First-principles data

Re on ZnSe(001) / r2SCAN with HSE06 band edges (remark: this method failed a lab check: a barrier's change between two contacts on one III–V crystal; this method failed a lab check: a barrier's change between two nitrides or other such compounds on Si or Ge) / ΦBn 1.51 eV / ΦBp 0.78 eV
Fe (100)/ZnAl2Se4 (100) stack / r2SCAN+rVV10 with HSE06 band edges (remark: this method failed a lab check: a barrier's change between two metals on one substrate) / ΦBn 1.65 eV / ΦBp 1.57 eV
GaSb (001)–NiAl interface / r2SCAN with HSE06 band edges (remark: this method failed a lab check: a barrier's change between two contacts on one III–V crystal; this method failed a lab check: a barrier's change between two nitrides or other such compounds on Si or Ge) / ΦBn 0.39 eV / ΦBp 0.15 eV
AlGaSb2 (001)–La interface / r2SCAN with HSE06 band edges (remark: this method failed a lab check: a barrier's change between two contacts on one III–V crystal; this method failed a lab check: a barrier's change between two nitrides or other such compounds on Si or Ge) / ΦBn 0.00 eV / ΦBp 0.85 eV
Hf2S (0001)/Cu2CdGeSe4 (001) stack / r2SCAN+rVV10 with HSE06 band edges (remark: this method failed a lab check: a barrier's change between two metals on one substrate) / ΦBn -0.03 eV / ΦBp 0.86 eV
4H-SiC/a-Nb0.8Ti0.2O2.4 interface / r2SCAN with hybrid band edges (remark: a learned potential made the glass; this method failed a lab check: barrier for electrons) / conduction band offset (insulator relative to the semiconductor) -0.046 eV
InSb/a-Hf0.9Sc0.1O1.95 interface / r2SCAN with hybrid band edges (remark: a learned potential made the glass; this method failed its lab check) / conduction band offset (insulator relative to the semiconductor) 3.158 eV / valence band offset (hole barrier) 2.886 eV
TaSi2 (10-10)/NaInS2 (10-14) stack / r2SCAN+rVV10 with HSE06 band edges (remark: this method failed a lab check: a barrier's change between two metals on one substrate) / ΦBn 0.50 eV / ΦBp 2.30 eV
BeTe (001)–Er5Ga3 interface / r2SCAN with HSE06 band edges (remark: this method failed its lab check; 4f levels left out) / ΦBn 0.77 eV / ΦBp 1.64 eV
SiGe (001)–ZrVSi interface / r2SCAN with HSE06 band edges (remark: this method failed its lab check) / ΦBn 0.33 eV / ΦBp 0.71 eV
InP (001)–Ti2In5 interface / r2SCAN with HSE06 band edges (remark: this method failed its lab check) / ΦBn 0.21 eV / ΦBp 1.13 eV
P213 PdGa(110) on I-42d AgInSe2(110) / r2SCAN+rVV10 with HSE06 band edges (remark: this method failed a lab check: a barrier's change between two metals on one substrate) / ΦBn 0.03 eV / ΦBp 0.85 eV
LuSi on Si(110) / r2SCAN with HSE06 band edges (remark: this method failed its lab check) / ΦBn 0.34 eV / ΦBp 0.78 eV
CuAlO2 (01−12)–Nb (110) interface / r2SCAN+rVV10 with HSE06 band edges / ΦBn 1.93 eV
Ti (10-10)/BaNiO3 (10-10) stack / r2SCAN+rVV10 with HSE06 band edges (remark: this method failed a lab check: a barrier's change between two metals on one substrate) / ΦBn 0.33 eV / ΦBp 2.87 eV
Ti2AlN (0001)/Rb2S3 (010) stack / r2SCAN+rVV10 with HSE06 band edges (remark: this method failed a lab check: a barrier's change between two metals on one substrate) / ΦBn 0.60 eV / ΦBp 1.80 eV
NbC (100)/B6P (10-11) stack / r2SCAN+rVV10 with HSE06 band edges (remark: this method failed a lab check: a barrier's change between two metals on one substrate) / ΦBn 1.57 eV / ΦBp 1.64 eV
4H-SiC (000-1)–Ti2Pd interface / r2SCAN with HSE06 band edges (remark: this method failed its lab check) / ΦBn 0.97 eV / ΦBp 2.17 eV
AlGaAs2 (110)–ScCo interface / r2SCAN with HSE06 band edges (remark: this method failed its lab check) / ΦBn 0.66 eV / ΦBp 1.07 eV
AlGaN2 (0001)–Re3B interface / r2SCAN with HSE06 band edges (remark: this method failed its lab check) / ΦBn 2.11 eV / ΦBp 2.07 eV
AlN (10-10)–Rh3Te2 interface / r2SCAN with HSE06 band edges (remark: this method failed its lab check) / ΦBn 3.27 eV / ΦBp 2.34 eV
ML WS2/a-La0.7Al0.3O1.5 interface / r2SCAN with hybrid band edges (remark: a learned potential made the glass; this method failed its lab check) / conduction band offset (insulator relative to the semiconductor) 3.271 eV / valence band offset (hole barrier) 0.147 eV
AlGaSb2 (110)–PtSn4 interface / r2SCAN with HSE06 band edges (remark: this method failed its lab check) / ΦBn 0.52 eV / ΦBp 0.32 eV
PrHg (110)/cubic CdSe (110) stack / r2SCAN+rVV10 with HSE06 band edges (remark: this method failed a lab check: a barrier's change between two metals on one substrate; 4f levels left out) / ΦBn -0.32 eV / ΦBp 1.71 eV
GaAs (001)–PdSi interface / r2SCAN with HSE06 band edges (remark: this method failed a lab check: a barrier's change between two contacts on one III–V crystal; this method failed a lab check: a barrier's change between two nitrides or other such compounds on Si or Ge) / ΦBn 0.73 eV / ΦBp 0.49 eV
BeTe (001)–PdSn interface / r2SCAN with HSE06 band edges (remark: this method failed its lab check) / ΦBn 1.80 eV / ΦBp 0.61 eV
Zn (10-10)/ML WSi2N4 contact / r2SCAN+rVV10 with HSE06 band edges (remark: this method failed a lab check: a barrier's change between two contacts, against spectra) / ΦBn 1.157 eV / ΦBp 1.537 eV
As (01-12)/ML MoTe2 contact / r2SCAN+rVV10 with HSE06 band edges (remark: this method failed a lab check: a barrier's change between two contacts, against spectra) / ΦBn 0.673 eV / ΦBp 0.703 eV
AlGaAs2 (110)–Hf interface / r2SCAN with HSE06 band edges (remark: this method failed a lab check: a barrier's change between two contacts on one III–V crystal; this method failed a lab check: a barrier's change between two nitrides or other such compounds on Si or Ge) / ΦBn 0.69 eV / ΦBp 1.05 eV
Cr2AlC (0001)/In2O3 (100) stack / r2SCAN+rVV10 with HSE06 band edges (remark: this method failed a lab check: a barrier's change between two metals on one substrate) / ΦBn 0.05 eV / ΦBp 2.55 eV
Si (110)–MnCoSi interface / r2SCAN with HSE06 band edges (remark: this method failed its lab check) / ΦBn 0.31 eV / ΦBp 0.81 eV
InSb/a-Al0.9Si0.1O1.55 interface / r2SCAN with hybrid band edges (remark: a learned potential made the glass; this method failed its lab check) / conduction band offset (insulator relative to the semiconductor) 3.342 eV / valence band offset (hole barrier) 4.142 eV